Computed values

* NpSc2K2O6 (C2/m, No. 12): hybrid DFT (HSE06) computed energy gap 3.53 eV